[r2SCAN meta-GGA] VGaAl (No. 65): N(E_F) = 0.32 per eV per atom
[r2SCAN meta-GGA] MnIrGe2 (No. 12): N(E_F) = 0.39 per eV per atom
[r2SCAN+U] orthorhombic perovskite CaCoO3: N(E_F) = 0.036 per eV per atom
[r2SCAN+rVV10] AuZnBi (No. 166): N(E_F) = 0.41 per eV per atom